With B3LYP-D4/C-PCM with 12 explicit outer waters, we obtain for [WO(H3SiO4)(OH)2(H2O)2](aq) (octahedral, doublet, ligand bound by 1 O, protonated at O ×3; ligand, in any protonation state: silicate) a mean coordination bond length ⟨W–O_lig⟩ of 2.006 Å, a mean W–O(oxido) bond length of 1.730 Å, a mean bond length ⟨W–OH⟩ of 1.974 Å, a d_avg(W–OH₂) of 2.260 Å, a number of hydrogen bonds accepted from the solute by outer-shell water molecules of 6 and a no. of H-bonds accepted from outer H₂O of 5. Calculations on the band of the bend of OH bonded to Si (mixed with the Si-O stretch of OH bonded to Si; the 3rd highest in wavenumber of 3 such; 2 modes per cell) at the reacting site before the step Sn-O-H* + HfCl4 → Sn-O-HfCl3* + HCl (earlier: SnCl4 binds at O-H and loses Cl as HCl, then H2O replaces the grafted group's Cl with OH, releasing HCl (three times)) on α-cristobalite SiO2(101) surface with 4.9 single silanol groups per nm² (1.6 nm² cell) with rev-vdW-DF2 (remark: such values missed their lab check in r2SCAN+rVV10) yield a harmonic band position averaged over modes with intensities as weights of 863 1/cm. Calculations on the reaction HCl* → Cl* + H* on Si-terminated IrSi(011) (axes b < a < c) precovered with 12.7 F per nm² (1.57 nm² cell) with rev-vdW-DF2 (remark: this method missed its lab check on clean surfaces' barriers; the layer has a lower arrangement that the search missed; the surface itself rearranges; counts from the reactant's rearranged layer; the search may have missed a lower arrangement of the layer; may include a further rebuilding of the surface; the layer is metastable; only an estimate, as no saddle converged; the top lies below the separated reactants or products) yield a transition-state energy relative to that on the clean surface, both referenced to the gas phase of 0.08 eV. With DD-r2SCAN + one-dimensional multiphonon theory with HSE06 coupling, we obtain for the nitrogen–hydrogen complex (N_O–H_i) in monoclinic indium gallium zinc oxide InGaZnO4 (P2/m) (with its cations ordered, on the O site with 2 Ga + 2 Zn neighbours at a mean 2.03 Å, net spin 1 μB at charge +1 and 0 μB at charge 0, in a metastable form at charge 0) (remark: one charge is never the lowest (negative U); the pair isn't bound at some charges; depends on where the coupling is taken; such values missed their lab check badly, and real capture can be far faster) a direct multiphonon-emission cross section for conduction-band electron capture at 300 K, q = +1 of 2.5e-15 cm² and a hole capture cross-section σp at 300 K via direct multiphonon emission, defect charge q = 0 before capture of 2.8e-17 cm². With DFT-r2SCAN, we obtain for the defect pair of tungsten and off-center fluorine, each replacing one molybdenum atom, in cubic Mo (Im-3m) (108-site supercell, 4.58 Å apart, on lattice sites 4.46 Å apart, sharing 1 host neighbour, F beside 5 Mo) a change in total relaxation volume on association of the two defects of 0.0 Å3, a largest displacement among the host lattice atoms of 0.08 Å, a Bader charge on W of -0.15 e, a minimum W-Mo distance of 2.67 Å, an offset Δr(W) from the lattice site of 0.01 Å and a Bader charge on F of -0.79 e. With DFT-r2SCAN, we obtain for an O atom (bonded to 1 In and 2 Zn; to 2 In and 2 Zn without the defect; 3.29 Å from the defect) at interstitial H (charge -1; as a hydroxyl; nearest metals Zn at 2.4 Å, Ga at 2.6 Å, Zn at 2.6 Å, Ga at 2.7 Å and Zn at 2.8 Å) in amorphous In-Ga-Zn-O (In:Ga:Zn = 1:1:4) (remark: such values missed their lab check; a learned potential made the glass; the structure isn't a minimum in HSE06; it may ionize in a larger cell; metals trap two of the electrons, and in HSE06 such forms are almost never as stable as charge +1; includes a lasting rearrangement of the glass) a ¹⁷O quadrupolar coupling constant C_Q of 3.13 MHz and an electric field gradient asymmetry parameter of 0.37. Calculations on gaseous CrO2(OtBu) (name: (tert-butoxo)dioxochromium) with ωB97M-V//ωB97X-D3(BJ) (remark: not checked against measurements) yield an AIE of 9.63 eV. With transition-state theory with Eckart tunneling on ωB97M-V//ωB97X-D3(BJ), we obtain for the gas-phase reaction Cu(acac)2 + SiH2I2 → Cu(acac)I + SiH2IOC(CH3)(CHC(CH3)(O)) (acac: acetylacetonate) (remark: not checked against measurements; part of the path wasn't followed, so the barrier may be higher) a log10 of the bimolecular rate constant in cm³/(molecule·s) at 100 °C (high-pressure limit) of -20.2, a log10 of the bimolecular rate constant in cm³/(molecule·s) at 200 °C (high-pressure limit) of -19.3, a log10 of the bimolecular rate constant in cm³/(molecule·s) at 300 °C (high-pressure limit) of -18.8 and a log10 of the bimolecular rate constant in cm³/(molecule·s) at 400 °C (high-pressure limit) of -18.3. Calculations on an O atom (bonded to 2 Ga and 1 Zn; 2.45 Å from the defect) at interstitial H (charge -1; as H on metal; nearest metals Zn at 1.6 Å, Ga at 1.9 Å, Ga at 2.9 Å, Ga at 2.9 Å and Ga at 3.0 Å) in amorphous ternary oxide containing gallium and zinc in a mole ratio of 2 to 1 with LAK on r2SCAN geometries (remark: such values missed their lab check; a learned potential made the glass; usually not the lowest form at this charge; the sign means little, as η is near 1) yield a ¹⁷O quadrupolar coupling constant C_Q of -4.13 MHz. Calculations on the surface step Zr(CH3)I3* + H* → ZrI3* + CH4* on the Al-terminated (110) surface of D0_23 ZrAl3 with rev-vdW-DF2 (remark: this method puts whole depositions too far uphill) yield a reaction energy with each species adsorbed separately of 0.19 eV. Calculations on an O atom (bonded to 2 Si at 1.67 Å with an angle of 158°; 1.3 Å from the defect's centre; 0.4 Å into the Si0.75Ge0.25 from the Si0.75Ge0.25/SiO2 interface at the channel's upper face) at a Si vacancy (charge -1; spin moment 1 μB; 1.7 Å into the Si0.75Ge0.25 from the Si0.75Ge0.25/SiO2 interface at the channel's upper face) in a stack of HfO2/SiO2 on Si0.75Ge0.25(001) pseudomorphically strained to Si with r2SCAN ΔSCF on HSE06 geometries (remark: atoms' shifts narrowly missed their lab check; one small model of the interface; the alloy is an ordered stand-in; the mean of any spin-split line; atoms move off their sites; includes this model's interface dipole) yield an O 1s core-level shift relative to the mean binding energy inside the defect-free amorphous SiO2 on the channel's upper face of -1.42 eV. With r2SCAN on HSE06 geometries, we obtain for the niobium–fluorine complex (Nb_Hf–F_i) in monoclinic HfO2 (P21/c) (charge -1, spin 1/2, about C1 symmetry, nucleus: Hf with 7 O at 2.05 to 2.26 Å, 3.42 Å from the atom with the most spin) a Voronoi spin population of the atom of 0.009 electrons.